Computed values

formula	functional	Cl–Cl distance of the second reactant's reacting bond [Å]	Mayer bond order (MBO) of the second reactant's reacting Cl–Cl bond	Hirshfeld partial charge on Cl at the reaction site of the second reactant [e]
gas-phase oxidative-addition pathway from RhCl3 + Cl2 to RhCl5	ωB97X-D3(BJ)	1.98	1.10	0